Simulation summary

We ran PET-OMat-S (machine-learned potential) on a neutral Sr vacancy defect (v(Sr)) in Pb3SrTe4 (#65) (32-site supercell, all Δμ = 0 relative to the elemental phases) and found that its defect formation energy is 4.51 eV.
When neutral interstitial Y (Y(i)) in YBaB12 (#123) (28-site supercell, all Δμ = 0 relative to the elemental phases) is calculated with DFT-PBEsol, the defect formation energy is 4.64 eV.
We ran DFT-PBEsol on a neutral P vacancy defect (v(P)) in CuYP (#194) (24-site supercell, all Δμ = 0 relative to the elemental phases) and found that its defect formation energy is 4.24 eV.
We ran optPBE-vdW on neutral Y on the Al site (Y(Al)) in AlY2CaO (#123) (30-site supercell, all Δμ = 0 relative to the elemental phases) (remark: doubtful: it includes the strain energy of another functional's geometry) and found that its defect formation energy is 3.35 eV.
We ran BLYP on neutral Sc on the Sn site (Sc(Sn)) in SnScY (#129) (24-site supercell, all Δμ = 0 relative to the elemental phases) (remark: doubtful: it includes the strain energy of another functional's geometry) and found that its defect formation energy is 2.77 eV.
When neutral Pd on the Ge site (Pd(Ge)) (next to 2 Ge, 2 Pd and 4 Pt) in PdPt7Ge3Si5 (#6) (32-site supercell, all Δμ = 0 relative to the elemental phases) is calculated with DFT-PBEsol, the defect formation energy is 0.34 eV.
We ran DFT-HSE06 on a neutral Se vacancy defect (v(Se)) in cobalt phosphoselenide (#198) (48-site supercell, all Δμ = 0 relative to the elemental phases) (remark: doubtful: it includes the strain energy of another functional's geometry) and found that its defect formation energy is 3.90 eV.
When a neutral La interstitial in La2Ru3CoGa4 (P-4m2) (30-atom cell, from the pure elements) is calculated with DFT-r2SCAN (remark: doubtful), the defect formation energy is 3.00 eV.
We ran DFT-HSE06 on a neutral Pt-on-La antisite in La2Pt8P (Cm) (33-atom cell, from the pure elements) (remark: doubtful: it includes the strain energy of another functional's geometry) and found that its defect formation energy is 5.88 eV.
We ran DFT-HSE06 on neutral Sc on the Tl site (Sc(Tl)) (site 2 of 2) in InTl2ScBr6 (#146) (30-site supercell, all Δμ = 0 relative to the elemental phases) (remark: doubtful: it includes the strain energy of another functional's geometry) and found that its defect formation energy is 0.01 eV.
When neutral Se on the Ag site (Se(Ag)) in AgLaCaSe3 (#63) (36-site supercell, all Δμ = 0 relative to the elemental phases) is calculated with DFT-PBEsol (remark: doubtful: the cell's symmetry or starting geometry may have kept it from a lower structure), the defect formation energy is 1.58 eV.
When a neutral Rh vacancy defect (v(Rh)) in Cu5Rh2 (#2) (Cu-rich limit, 28-atom supercell) is calculated with DFT-r2SCAN, the defect formation energy is 1.13 eV.
We ran DFT-r2SCAN on neutral Ga on the In site (Ga(In)) (next to 4 As) in GaIn3As3Sb (#38) (32-site supercell, all Δμ = 0 relative to the elemental phases) and found that its defect formation energy is 0.13 eV.
When a neutral Cu vacancy defect (v(Cu)) (10-fold site) in BiCu3Ba2O6 (#123) (48-site supercell, all Δμ = 0 relative to the elemental phases) is calculated with DFT-PBEsol, the defect formation energy is 1.68 eV.
When neutral Ge on the Ti site (Ge(Ti)) (14-fold site) in Ti5Ge2Si (#69) (32-site supercell, all Δμ = 0 relative to the elemental phases) is calculated with r²SCAN+SOC (remark: doubtful: it includes the strain energy of another functional's geometry), the defect formation energy is 2.13 eV.
We ran DFT-r2SCAN on a neutral Ga vacancy defect (v(Ga)) (next to 3 As, 2 Ga and 1 Sb) in Ga2AsSb (#4) (32-site supercell, all Δμ = 0 relative to the elemental phases) and found that its defect formation energy is 0.21 eV.